DFT results

formula	space group	system	theory	nearest F–Cu separation [angstrom]	off-centre shift of fluorine relative to its lattice site [angstrom]
Cu	Fm-3m, cubic	Al-F pair (Al on Cu's site and F on Cu's site), pair at r = 4.35 Å, sites 4.37 Å apart in the undistorted lattice, 1 matrix atom neighbouring both, periodic cell of 108 sites	r2SCAN meta-GGA	2.23	0.41